Calculated properties

Compound	Case	Method	Remark	Nuclear quadrupole coupling constant C_Q of ¹⁷O [MHz]	Quadrupole asymmetry parameter η
low-density amorphous structure of InGaZnO4 at 5.24 grams per cubic centimetre	O atom (bonded to 2 Ga and 1 Zn; 3.72 Å from the defect) at interstitial H (charge +1; as a hydroxyl; nearest metals In at 2.6 Å, Zn at 2.7 Å, Zn at 2.7 Å, Zn at 2.7 Å and Ga at 3.3 Å)	r2SCAN	such values missed their lab check; a learned potential made the glass	5.37	0.31